First-principles data

sphalerite (ZnS), Ca<sub>Zn</sub> center by r2SCAN with HSE06 band edges → only stable charge state 0.00 e
wurtzite CdS, Mn<sub>Cd</sub> center by DD-RSH-CAM (remark: this method missed its lab check) → only stable charge state 0.00 e
zinc-blende AlSb, Sc<sub>Al</sub> center by DD-RSH-CAM → only stable charge state 0.00 e